{"formula": "K3CuO2", "sg": "P42/mnm", "xc": "r2SCAN+U", "ΔEf [eV atom⁻¹]": -1.2}
{"formula": "Pb10Hf3Sn7O30", "sg": "R3", "xc": "r2SCAN+rVV10", "modulus of elasticity in shear [GPa]": 68, "Young's modulus (Y) [GPa]": 176}
{"formula": "SmCuO2", "sg": "R-3m", "case": "temperature: 300", "xc": "Boltzmann equation in r2SCAN+U", "isotropically averaged lattice contribution to the thermal conductivity at 300 K (DFT+U, r2SCAN functional) [W/m-K]": 13.8, "lowest directional κL at 300 K (r2SCAN+U, phonon BTE) [W/m-K]": 13.53, "κL,max/κL,min at 300 K from the r²SCAN+U phonon BTE": 1.07, "mean relative phonon linewidth at 300 K (BTE, r2SCAN+U) [%]": 2.43, "relative contribution of phonon coherences to the lattice thermal conductivity at 300 K (BTE, r2SCAN+U) [%]": 0.86}
{"formula": "ScMnPd2", "sg": "P4/mmm", "xc": "phonons alone in PBEsol, with the spins held in order, at 300 K", "remark": "relaxed again into space group Pmmm", "phonon-limited electrical resistivity at 300 K [uOhm cm]": 15.58, "phonon-limited electron mean free path at 300 K [nm]": 9.8}
{"formula": "VMn2Co3Ge2P", "sg": "Amm2", "xc": "DFT (r2SCAN)", "ΔEf [eV atom⁻¹]": -0.4}
{"formula": "MgBe2O3", "sg": "Imm2", "xc": "hybrid DFT (HSE06)", "calculated lowest direct bandgap [eV]": 6.88, "volumetric mass density [g cm⁻³]": 3.04, "E_compound − E_competing phases [meV atom⁻¹]": 128}
{"formula": "BaGe2Te5", "sg": "I-42d", "xc": "r2SCAN+rVV10", "magnetic moment per atom [Bohr magnetons per atom]": 0.0}
{"formula": "Sr2TiWN4", "sg": "P4mm", "xc": "r2SCAN, for the best-conducting or the mean polarisation", "Epl of the lowest plasmon mode (best-conducting or average polarization) [eV]": 2.41}
{"formula": "HfTe", "sg": "P-6m2", "xc": "DFT (r2SCAN)", "volumetric mass density [g cm⁻³]": 10.84, "E_compound − E_competing phases [meV atom⁻¹]": 42, "cohesive energy [eV atom⁻¹]": 5.08, "electronic density of states at the Fermi level N(EF) [per eV per atom]": 0.09}
{"formula": "ordered Hf2Ni2GaSb0.5As0.5", "sg": "I-4", "xc": "DFT (r2SCAN)", "magnetic moment per atom [Bohr magnetons per atom]": 0.0}
{"formula": "ordered Sr0.5Ca0.5ZrO3", "sg": "Pmc21", "xc": "DFT (r2SCAN)", "ΔEf [eV atom⁻¹]": -3.6}
{"formula": "MgZnAsI", "sg": "R-3m", "xc": "hybrid DFT (HSE06)", "calculated lowest direct bandgap [eV]": 1.81}